Compound & Symmetry & Case & Theory & Density of states within about 0.2 eV of the Fermi level [states/eV per atom] & Mean Fermi velocity [10⁵ m/s] \\
\hline
Li3Pb & No. 225 & constrained to the Li3Ge lattice & WC & 0.260 & 9.518 \\